* clean (0001) facet of Ru, reaction Hf(NMe2)4 → C8H23HfN4* + H* (by C-H scission; Hf(NMe2)4 = tetrakis(dimethylamido)hafnium) at a full inhibitor layer of CF3COOH (bound by CF3COOH → C2O2F3* + ½ H2; 6.3 per nm²), 10 Pa gas pressure, 1.57 nm² cell: transition-state theory on rev-vdW-DF2//r2SCAN+rVV10 (remark: not checked against measurements; a higher saddle may lie on the way; other bonds change too; the adsorbed precursor is ionized, so this holds only at about one per cell; the inhibitors move aside, over an unknown barrier; with estimated vibrations) Arrhenius activation energy of the reaction from the adsorbed state (250 °C) 3.30 eV, log10 of the rate constant of the reaction from the adsorbed state in s⁻¹ (250 °C) -23.2
* Si-I, Mo at a substitutional site (Mo<sub>Si</sub>), charge -1, spin 1/2, about D2d symmetry, nucleus: Si with 4 Si at 2.35 to 2.36 Å, 3.87 Å from the atom with the most spin, mean of 4 alike: r2SCAN on HSE06 geometries net spin on the atom (in its Voronoi cell) 0.018 electrons